Calculated properties

[PET-OMat-S (machine-learned potential)] Ga6 S1 Se2 Te3, nanosheet: Γ-point frequency of the computational cell's topmost phonon branch = 284.4 cm^-1